TASK gives near-interface N_O with added H in a-SiO₂/a-InGaZnO₄ (model 2) (6.4 Å into the a-InGaZnO₄ from interface 1) (remark: one site in one model; one charge is only metastable; the glass itself may hold the carrier; includes a wider rearrangement of the stack; an unsure charge correction; its depth differs with its charge; the same calculation in HSE06 missed its lab check) a transition level above valence band of amorphous InGaZnO4 (+6/+5) of -0.05 eV.